QSGW with the vertex gives rutile SnO2 [P42/mnm] an E_g (QSGW with vertex corrections) of 4.17 eV and a lowest direct QP bandgap (QSGW incl. vertex correction) of 4.17 eV. When it is measured, the band gap is 3.6 eV (n-type) and the band gap is 3.6 eV (rutile, single crystal).
r2SCAN predicts that a (0 2 1)-oriented Sc6O5 surface [C2/m, No. 12] has an E_surf of 1.39 J m⁻².
r2SCAN gives a (1 1 1)-oriented CaY2O4 surface [Fd-3m, No. 227] an E_surf of 1.55 J m⁻².
G0W0 from HSE06 predicts that DyAsTe [Pnma, No. 62] (start: HSE06) (remark: 4f levels left out) has a minimum direct energy gap E_g from HSE06-based G₀W₀ of 0.78 eV and an E_g^dir − E_g (HSE06+G0W0) of 0.09 eV.
r2SCAN gives Cd3ZnS4 [P-43m, No. 215] a shear modulus G of 20 GPa and a Young's modulus of 55 GPa.
r2SCAN predicts that Ga3BN4 [Cm] has a magnetic moment per atom of 0.00 μB/atom.
the Boltzmann equation for a metal (on r2SCAN's electron-phonon coupling, with PBEsol's spin-orbit correction) predicts that AlB2-type tantalum diboride has a r2SCAN electron mean free path at 300 K, including any spin-orbit correction of 5.3 nm, a phonon-limited electrical resistivity at 300 K (r2SCAN, including any spin-orbit correction) of 12.86 micro-ohm cm, a ρ(300 K) for 8 nm × 8 nm wire (r2SCAN, SOC-corrected where applicable) of 19.4 micro-ohm cm, a r2SCAN Drude scattering time τ of electrons at 300 K, including any SOC correction of 4.6 fs, a ratio of the largest to the smallest principal resistivity of 1.04 and a lowest principal resistivity ρ_min at 300 K (phonon scattering only) of 12.50 micro-ohm cm.
r2SCAN gives KTlO2 [P6_3/mmc, No. 194] a phononic thermal conductivity κ_ph parallel to the crystallographic a axis at 300 K from the BTE at the r2SCAN level of 5.09 W/(m K), a lattice thermal conductivity along the b axis at 300 K (BTE, r2SCAN) of 5.09 W/(m K), a c-axis lattice thermal conductivity at 300 K from the Boltzmann transport equation with r2SCAN of 3.00 W/(m K), a mean free path above which phonons carry half of the heat at 300 K (Boltzmann transport, r²SCAN) of 12.5 nm, an isotropic average of the lattice thermal conductivity tensor at 300 K without isotopic disorder (phonon Boltzmann equation, r2SCAN meta-GGA) of 4.41 W/(m K) and a four-phonon scattering fraction for heat-carrying modes at 300 K from the Boltzmann transport equation with r2SCAN of 6.0 %.
r2SCAN predicts that a (11-23)-oriented NaAuTe surface [P6_3/mmc, No. 194] has an E_surf of 0.24 J m⁻².
r2SCAN gives MgZr2N3 [Pnma, No. 62] a mean atomic volume of 11.6 Å³ per atom.
r2SCAN gives the (100) surface of Mn [Im-3m] a work function Φ of 3.51 eV. Measurements on Mn (I-43m) find a work function of 4 eV.
HSE06 gives TiSn3O8 [Immm, No. 71] a calculated smallest direct gap of 3.81 eV.